Computed values

Formula  Symmetry  System  Functional  Remark  Density of states within about 0.4 eV of the Fermi level [states/eV per atom]
AlIn  P4/mmm  Pb atom occupying an In lattice site (Pb_In), 1 out of 16  DFT-PBE  doubtful  0.407
Si3C2Ge  Imm2  B substituting for C, 25% B  SCAN  -  0.061